Within r2SCAN+D4, GeCH6 (R3, #146) is found to have a calculated direct gap Eg^dir of 6.39 eV. Li3CuMn2S4 (I-42m) was studied in DFT (PBE), where its calculated direct gap Eg^dir equals 1.99 eV. Experimentally, CsCu2I3 (Cmcm) has a density of 5.01 g/cm³ (single crystal). CsCu2I3 (Cmcm) was studied in HSEsol, where its calculated direct gap Eg^dir equals 3.48 eV, its crystallographic density Dx equals 5.04 g cm⁻³ and its E_compound − E_competing phases equals -9 meV per atom. LiClO4·H2O (P1, #1) was studied in HSE06 hybrid DFT, where its calculated direct gap Eg^dir equals 8.12 eV. Within HSEsol, RbGaF4 (P4/mbm, #127) is found to have a calculated direct gap Eg^dir of 8.17 eV, a crystallographic density Dx of 4.40 g cm⁻³ and an E_compound − E_competing phases of -15 meV per atom. Within HSE06+D3, Bi2ZnTiO6 (Cm, #8) is found to have a calculated direct gap Eg^dir of 3.86 eV, a crystallographic density Dx of 7.81 g cm⁻³ and an E_compound − E_competing phases of 44 meV per atom. Within HSE06 hybrid DFT, KNaSO4 (P-3m1, #164) is found to have a calculated direct gap Eg^dir of 7.07 eV, a crystallographic density Dx of 2.63 g cm⁻³ and an E_compound − E_competing phases of 35 meV per atom. Experimentally, SrCu2O2 (I41/amd) has a band gap of 3.2 eV (p-type). Within DFT (PBE), SrCu2O2 (I41/amd, #141) is found to have a calculated direct gap Eg^dir of 1.81 eV. Within HSE06 hybrid DFT, Tl2LuF5 (Cmcm, #63) is found to have a calculated direct gap Eg^dir of 4.58 eV. Within DFT (PBE), SrSeO3 (P21/c, #14) is found to have a calculated direct gap Eg^dir of 4.10 eV. NaCaLaSb2 (P3m1, #156) was studied in HSE06 hybrid DFT, where its calculated direct gap Eg^dir equals 1.99 eV. Within HSE06 hybrid DFT, YAuO2 (P63/mmc, #194) is found to have a calculated direct gap Eg^dir of 3.64 eV, a crystallographic density Dx of 8.02 g cm⁻³ and an E_compound − E_competing phases of 30 meV per atom. Rb3LiBe4As4 (Cm, #8) was studied in HSE06 hybrid DFT, where its calculated direct gap Eg^dir equals 2.28 eV. Within DFT (PBE), LaGd2O3Cl3 (Pmmn) is found to have a calculated direct gap Eg^dir of 3.20 eV. Within HSE06 hybrid DFT, RbSrF3 (R-3, #148) is found to have a calculated direct gap Eg^dir of 7.97 eV and a crystallographic density Dx of 3.45 g cm⁻³. Na4LiAu3O4 (Pmn21, #31) was studied in r2SCANh, where its calculated direct gap Eg^dir equals 2.78 eV and its crystallographic density Dx equals 6.38 g cm⁻³.